[r2SCAN+U, with HSE06's ε∞] TlMnF4 (space group C2/c): highest vibration at Γ, with the longitudinal shift = 674 cm⁻¹, static birefringence = 1.08
[r2SCAN, with PBEsol+U's ε∞] MgInCrS4 (space group Imma): highest vibration at Γ, with the longitudinal shift = 398 cm⁻¹, largest principal refractive index = 2.76
[r2SCAN+U, with HSE06's ε∞] Bi17W3O34 (space group P1): highest vibration at Γ, with the longitudinal shift = 888 cm⁻¹, largest principal refractive index = 2.32
[r2SCAN+U, with HSE06's ε∞] Sc3VO6 (space group R-3): highest vibration at Γ, with the longitudinal shift = 757 cm⁻¹, width of negative permittivity between 770 and 1250 cm⁻¹ = 0 cm⁻¹